Calculated properties

[r²SCAN+rVV10//rev-vdW-DF2] reaction 1/2 [Al(N(CH3)2)3]2(g) + 1/3 [CuCl]3(g) → Cu(s) + Al(N(CH3)2)2Cl(g) + 1/2 HN(CH3)2(g) + 1/2 CH3NCH2(g) (remark: this method missed its lab check, putting depositions too far uphill): electronic reaction energy ΔE_r = 0.43 eV, ΔG at 200 °C with each gas at 1 bar = -0.65 eV, ΔG at 300 °C with each gas at 1 bar = -0.87 eV, ΔG at 400 °C with each gas at 1 bar = -1.08 eV
[DD-r²SCAN] alpha-quartz GeO2 (space group P3121), N on O's site, net spin 1 μB at charge +2 and 2 μB at charge +1, in a metastable form at charge +1 (remark: it has rearranged away from the named sites; the same atoms are lower as another defect; such barriers missed their lab check, and real ones can be far lower): ΔE_b for e⁻ capture (Marcus), initial charge state +2 = 0.42 eV, classical thermal barrier for hole capture from the 1D configuration-coordinate model, starting charge state +1 = 0.95 eV, nonradiative hole capture barrier in the Marcus approximation, charge state +1 before capture = 0.27 eV
[binary-encounter-Bethe (BEB) theory on G0W0 levels//ωB97X-D3(BJ)] gaseous CHClI2, name: chlorodiiodomethane (remark: this method missed its lab check): peak total electron-impact ionisation cross-section = 16.6 Å²
[r²SCAN molecular dynamics] (10-10) surface of β-phase Si3N4, originally clean, then O-substituted (2 N replaced by 3 O, 3.0 per nm²), recoil ejection of Si from the surface, kick along the outward normal to Si, 1 Si-N and 3 Si-O bonds to the surface, 1.04 Å below the highest atom, 1.32 nm² cell at 0 K, one trajectory at 22.08 eV recoil: silicon height increase Δh at 42.68 fs = 3.54 angstrom, silicon height increase Δh at 54.22 fs = 4.05 angstrom, silicon height increase Δh at 67.65 fs = 4.55 angstrom, silicon height increase Δh at 82.33 fs = 5.04 angstrom
[DFT-r2SCAN] Ni2Si (space group Pnma), Cr_i diffusion, lattice parameters b < a < c (remark: not checked against measurements): diffusion barrier along [010] = 1.38 eV, activation energy for migration in three dimensions = 1.68 eV, solution energy at the highest saddle point, relative to bulk Cr = 5.13 eV
[ωB97X-D3(BJ)] transition state for conversion of SiH2ClOH and H2O into SiH2(OH)2 and HCl by homogeneous vapor-phase protonolysis, singlet PES: r(Si–Cl) for the bond being broken = 2.43 angstrom, bond order (Mayer) of the Si–Cl bond undergoing cleavage = 0.64, r(H–O) for the bond being broken = 1.00 angstrom, bond order (Mayer) of the H–O bond undergoing cleavage = 0.84, Si···O separation in the nascent bond = 1.88 angstrom, MBO(Si···O) for the bond being formed = 0.64
[r²SCAN on HSE06 geometries] MgO (space group Fm-3m), point defect Mn_Mg, charge 0, spin 5/2, about Oh symmetry, nucleus: Mg with 6 O at 2.06 to 2.11 Å, 4.22 Å from the atom with the most spin, mean of 6 alike: ²⁵Mg nuclear quadrupole coupling constant = -1.97 MHz, Voronoi spin population of the atom = 0.004 electrons
[DFT-r2SCAN] amorphous mixed oxide of indium, gallium and zinc in the atomic proportions 2:3:1, Zn atom (bonded to 4 O; 3.39 Å from the defect) at interstitial H (charge -1; as H on metal; nearest metals Ga at 1.6 Å, In at 1.9 Å, Ga at 2.9 Å, In at 3.3 Å and Ga at 3.4 Å) (remark: not checked against measurements; a learned potential made the glass; usually not the lowest form at this charge; includes a lasting rearrangement of the glass; without the cell's charged background, about 0.2 eV higher per unit of positive charge; with the core hole its sign may differ): Zn 1s BE shift (initial state only) vs. mean Zn BE of the defect-free film = 0.05 eV, initial-state Zn 1s core-level binding energy shift relative to the same atom in the defect-free structure = -0.02 eV
[optB88-vdW on rev-vdW-DF2 geometries] bare Al(111) surface, ordered monolayer of the alkyne C12H5F17 (R-C≡CH → RCC* + ½ H2, R = 1H,1H,2H,2H-perfluorodecyl), areal density 3.63 nm⁻², 1-molecule supercell (remark: this kind of calculation missed its lab check; such changes were mostly too negative; noisy by about 0.05 eV; a thicker slab binds a little more weakly): ΔΦ = 0.54 eV
[r²SCAN+rVV10] amorphous SiO2 slab bearing 4.1 OH per square nanometer of surface, band of the O-H stretch of hydrogen-bonded OH bonded to Si (the higher in wavenumber of 2 such; one mode per cell) at the reacting site after the step O-H* + O-Ru(C5H5)* → (O)2Ru* + CpH (earlier: RuCp2 binds at O-H and loses Cp as CpH), cell area 1.5 nm² (remark: one small patch, and a learned potential made the glass; the product may have lower forms): average bond length for the stretching mode = 0.968 angstrom, interatomic force constant along the bond axis, from the Cartesian Hessian = 45.9 eV/Å², HB length (H...O) = 2.01 angstrom
[ωB97X-D3(BJ)] oxidative addition reaction CoCl2 + CH4 → CoH(CH3)Cl2 in the gas phase (remark: spin-contaminated; a species has a lower, rearranged form): C–H distance in the product (broken bond) = 2.59 angstrom, Mayer bond order of the broken C-H bond in the product = 0.02, distance between the newly bonded Co and C atoms in the product = 1.91 angstrom, MBO of the newly formed Co–C bond in the product = 0.94, distance between the newly bonded Co and H atoms in the product = 1.42 angstrom, MBO of the newly formed Co–H bond in the product = 0.88
[rev-vdW-DF2//r²SCAN+rVV10] (111)-oriented Cu2O with a clean surface, reaction Cu* + HCl(g) + 2 PMe3(g) → Cu vacancy holding 1 H + CuCl(PMe3)2(g) at a top Cu atom (originally bonded to 1 O), 1.24 nm² surface cell (remark: not checked against measurements; its electronic state is in doubt): overall reaction energy per atom removed = -1.76 eV